{"compound": "monoclinic Ni₂Hf₂Ti₃O₁₂ (nickel hafnium titanium oxide)", "space_group": "#7", "method": "r²SCAN+U", "shear modulus [GPa]": 89, "Young's modulus [GPa]": 231}